## Mo1 N2 Nb1 in P-6m2, hexagonal
MACE-MPA-0 (machine-learned potential) results
elastic constant C44: 141.6 GPa
polycrystalline Poisson's ratio ν (Hill average): 0.316
vL (polycrystal): 8.757 km s⁻¹
polycrystalline transverse sound velocity: 4.542 km s⁻¹
elastic-constant Debye temperature TD: 692.3 K

## AlGa2P3 in P3m1, on the lattice of AlGa2As3
MACE-MPA-0 (machine-learned potential) results
elastic constant C44: 34.57 GPa
polycrystalline Poisson's ratio ν (Hill average): 0.187
vL (polycrystal): 5.691 km s⁻¹
polycrystalline transverse sound velocity: 3.532 km s⁻¹
elastic-constant Debye temperature TD: 404.5 K

## hafnium(III) nitride in Fm-3m, cubic, at the lattice parameters of TiN
GGA-PBE results
elastic constant C44: 154.7 GPa
polycrystalline Poisson's ratio ν (Hill average): 0.299
vL (polycrystal): 7.354 km s⁻¹
polycrystalline transverse sound velocity: 3.940 km s⁻¹
elastic-constant Debye temperature TD: 616.2 K
lab value: unstrained HfN (B1, Fm-3m): Debye temperature = 421 K (calorimetric, computed per mole of metal atoms, not per mole of all atoms, low-temperature specific heat); unstrained HfN (cubic, Fm-3m): Poisson's ratio = 0.25

## Cl1 N1 Sn2 in R-3m, rhombohedral
PET-OMAD-S (machine-learned potential) results
elastic constant C44: 26.49 GPa
polycrystalline Poisson's ratio ν (Hill average): 0.353
vL (polycrystal): 3.783 km s⁻¹
polycrystalline transverse sound velocity: 1.803 km s⁻¹
elastic-constant Debye temperature TD: 223.3 K